Calculated properties

With r²SCAN with HSE06 band edges, we obtain for Sr vacancy in SrCuSeF (P4/nmm) (in the growth that favours it most) (remark: further charges may be stable) a defect formation energy with EF halfway between the VBM and CBM of -0.02 eV.
With r²SCAN with HSE06 band edges, we obtain for a lanthanum atom occupying a strontium lattice site in Hf3Sr2O8 (C2/m) (remark: further charges may be stable) a (+1/0) level relative to the valence band maximum of 5.29 eV and a (+1/0) level's depth below the conduction band minimum of 0.67 eV.
With r²SCAN+U, we obtain for the (10-11) surface of FeCoLa2O6 (R-3) (terminated by half a plane of Co, with O beneath) a displacement of surface cobalt atoms away from the middle of the slab of -0.33 Å.
Calculations on the (11-20) surface of w-BN (P6_3mc) (BN-terminated, with BN beneath) with r²SCAN yield a surface energy γ of 2.39 J/m^2.
Calculations on an arsenic atom occupying a selenium lattice site in Ba2B4Se13 (P2_1/c) (site 4e at 0.04 0.15 0.84, in the growth that favours it most) with r²SCAN with HSE06 band edges yield an E_form at the VBM (q = +1) of 1.06 eV, an E_form at the VBM (q = 0) of 1.35 eV and an E_form at the VBM (q = -1) of 2.08 eV.
With r²SCAN, we obtain for electron self-trapping in CdNaAs (Pnma) (remark: no self-trapped carrier was found) a polaron binding energy of 0.00 eV.
Calculations on a dilute Cr solute in L12 Ni3Pt (Pm-3m) with r²SCAN (remark: it replaces Ni) yield a dissolution enthalpy under solute-saturated conditions of 0.50 eV, a misfit volume ΔV of 2.2 Å³ per solute atom and a solute magnetic moment of -2.8 Bohr magnetons.
With r²SCAN, we obtain for a random alloy of CuAl0.5Ga0.5S2 (I-42d) a mixing energy per atom (ΔE_mix) of 0.7 meV/atom, an interaction parameter of mixing Ω_mix of 0.011 eV per shared site, a ρ_calc of 3.96 g/cc and an excess volume relative to Vegard's law of 0.0 %.
Calculations on the (001) surface of Al22GdO34 (P-1) (GdO2-terminated, with 2 Al beneath and, on the other side, terminated by 2 Al, with 8 O beneath) with r²SCAN yield an avg. surface energy γs of 0.91 J/m^2 and an isotropic part of the mean tensile surface stress of 0.3 N/m.
Calculations on the (110) surface of SnFeCu2Se4 (I-42m) (terminated by half a plane of Se, with 2 Cu beneath, from the bulk band edges) with r²SCAN yield an EA of 5.04 eV.
Calculations on the (100) surface of IrGaO4 (I4_1md) (O-terminated, with GaIrO2 beneath) with r²SCAN yield a surface energy γ of 1.24 J/m^2.
With r²SCAN+rVV10, we obtain for the (010) surface of SnO (Pca2_1) (Sn-terminated, with O beneath) an E_cleav of 25.0 meV/Å^2 and a directionally averaged tensile surface stress of -0.1 N/m.
With r²SCAN, we obtain for the (111) surface of In5La3 (Cmcm) (In-terminated, with In and La beneath) a displacement of surface indium atoms away from the middle of the slab of -0.21 Å.
With r²SCAN, we obtain for the (111) surface of Heusler AlNbCo2 (Fm-3m) (terminated by half a plane of Al, with Co beneath) a directionally averaged tensile surface stress of 1.6 N/m.
With r²SCAN+rVV10, we obtain for a neutral vacant tungsten site in MoW3Se8 (P-6m2) (site 2h at 1/3 2/3 0.25, W-rich) an E_form of 5.46 eV.
With r²SCAN with HSE06 band edges, we obtain for a chlorine atom occupying an oxygen lattice site in CuLiO (I4/mmm) (in the growth that favours it most) an E_form at the VBM (q = +1) of 1.88 eV, an E_form at the VBM (q = 0) of 3.07 eV and an E_form at the VBM (q = -1) of 4.86 eV.
With r²SCAN+rVV10, we obtain for the (111) surface of In4Sb3As (P-43m) (terminated by half a plane of In, with Sb3As beneath and, on the other side, terminated by half a plane of In, with In beneath) an avg. surface energy γs of 0.77 J/m^2 and an isotropic part of the mean tensile surface stress of 0.8 N/m.
With r²SCAN with HSE06 band edges, we obtain for a strontium atom occupying a cesium lattice site in CsSbF4 (Pbam) (site 4h at 0.14 0.76 0.5, in the growth that favours it most) a defect formation energy with EF halfway between the VBM and CBM of 1.05 eV.
With r²SCAN+rVV10, we obtain for TlTeF5 (Pnma) a computed band gap Eg of 4.93 eV.
Calculations on a vacant sulfur site in ZnHg2S3 (Cmc2_1) (site 8b at 0.16 0.18 0.39) with r²SCAN with HSE06 band edges yield a (+2/0) level relative to the valence band maximum of 0.78 eV and a (+2/0) level's depth below the conduction band minimum of 0.48 eV.
With HSE, we obtain for the (110) surface of Sr2Mn2SnO8 (C2/m) (ending in O over O and Sr, from the bulk band edges) an EA of 2.83 eV.
With HSE, we obtain for a silicon–carbon divacancy in 3C-SiC (F-43m) a (+1/0) level relative to the valence band maximum of 1.13 eV, a (+1/0) level's depth below the conduction band minimum of 1.10 eV, a (0/-1) level relative to the valence band maximum of 2.11 eV and a (0/-1) level's depth below the conduction band minimum of 0.12 eV.
Calculations on a native sulfur interstitial in Zn4SeS3 (R3m) with r²SCAN with HSE06 band edges yield a (+1/0) level relative to the valence band maximum of 0.19 eV, a (+1/0) level's depth below the conduction band minimum of 2.53 eV, a (0/-2) level relative to the valence band maximum of 2.71 eV and a (0/-2) level's depth below the conduction band minimum of 0.01 eV.
Calculations on the complex formed by an indium atom occupying a gallium lattice site and a boron atom occupying a gallium lattice site in alpha-GaN with HSE (remark: shallow levels aren't counted) yield a highest stable charge state q_max of 1 e and a q_min (most negative stable charge) of 0 e.
Calculations on the (101) surface of U2SbN2 (I4/mmm) (U-terminated, with N beneath) with r²SCAN yield a sphere-integrated magnetic moment of the topmost uranium atoms of 1.33 Bohr magnetons.
With r²SCAN, we obtain for a neutral vacant scandium site in ScSrSi4N7 (P6_3mc) (Sc-rich) an energy of formation with atoms fixed at their unrelaxed positions of 13.71 eV.
Calculations on the (10-12) surface of BaReH9 (P63/mmc) (ending in H over 2 H and 2 H) with r²SCAN yield a surface energy γ of 0.37 J/m^2.
Calculations on O vacancy in Li4SeO5 (C2/c) (site 8f at 0.18 0.33 0.66, in the growth that favours it most) with r²SCAN with HSE06 band edges (remark: further charges may be stable) yield an E_form at the VBM (q = +2) of -2.75 eV, an E_form at the VBM (q = +1) of -0.56 eV and an E_form at the VBM (q = 0) of 1.82 eV.
With r²SCAN, we obtain for the (10-10) surface of α-Y (Y-terminated, with Y beneath) a sphere-integrated magnetic moment of the topmost yttrium atoms of 0.29 Bohr magnetons.
With HSE, we obtain for B on Ge's site in diamond-cubic Ge (Fd-3m) (remark: shallow levels aren't counted) a sole stable charge state q of -1 e.
With r²SCAN, we obtain for the (100) surface of Mo3Y2Si4 (P2_1/c) (Si-terminated, with Y beneath) an electron work function of 4.12 eV.
Calculations on RbC4O3SF9 (P2_1/c) with r²SCAN+rVV10 yield a layer thickness z_max − z_min from atomic coordinates of 16.12 Å, an interlayer spacing in the crystal of 16.33 Å and a closest interlayer contact distance of 2.80 Å.